Li4MgZnSiGeO8 (Pm, No. 6) by r²SCAN+D3(BJ) (remark: doubtful: it includes the strain energy of another functional's geometry) => energy of mixing from Li4Mg2SiGeO8 and Li4Zn2SiGeO8 in the Pm structure 0.999 meV/atom